First-principles data

Calculations on Mg$_{3}$ZnV$_{2}$O$_{8}$ (No. 166) with r2SCAN meta-GGA yield a magnetic moment of 0.14 μB per atom.
Calculations on Ta$_{2}$MoS$_{4}$Se$_{2}$ (No. 187) with r²SCAN+rVV10 yield a volume of 20.5 Å³ per atom.